bare Rh(111), reaction RuO4 → RuO3* + O* (dissociative adsorption), 0.99 nm² cell by transition-state theory on rev-vdW-DF2//r2SCAN+rVV10 (remark: r2SCAN+rVV10 missed its lab check on barriers; a barrierless path may exist; its electronic state is in doubt; r2SCAN+rVV10's magnetism here may be an artefact) => log10 of the surface reaction rate constant in s⁻¹, starting from the adsorbed state, at 100 °C 5.2, log10 of the surface reaction rate constant in s⁻¹, starting from the adsorbed state, at 200 °C 6.8, log10 of the surface reaction rate constant in s⁻¹, starting from the adsorbed state, at 300 °C 7.9, log10 of the surface reaction rate constant in s⁻¹, starting from the adsorbed state, at 400 °C 8.6
the gas-phase ligand exchange In(CH3)3 + SiCl(CH3)3 → In(CH3)2Cl + Si(CH3)4 by ωB97X-D3(BJ) => distance between the In and C atoms of the reacting bond in the first reactant 2.15 Å, Mayer's bond order for the reacting indium-carbon bond in the first-listed reactant 1.03, net charge on the In atom in reactant 1 by Hirshfeld partitioning 0.60 e, Si–Cl bond length (reacting bond, second reactant) 2.08 Å, Si–Cl Mayer bond order in the second reactant (reacting bond) 1.09, Hirshfeld (stockholder) charge of silicon in the second reactant 0.39 e
the reaction AlF3* → AlF2* + F* on Al/Ru-terminated RuAl(110) by r2SCAN+rVV10//rev-vdW-DF2 (remark: the same calculation in rev-vdW-DF2 missed its lab check; the slab's lower magnetic state isn't used) => E$_{a}$ from the adsorbed reactant 0.71 eV, apparent activation barrier, referenced to the gas-phase reactant -1.24 eV
Al1 N1, Os$_{\mathrm{Al}}$ center, net spin 1 μB at charge +2 and 0 μB at charge +1 by HISS (remark: this method missed its lab check) => ε(+1/+2) − E$_{v}$ 1.68 eV, E$_{c}$ − ε(+1/+2) 4.94 eV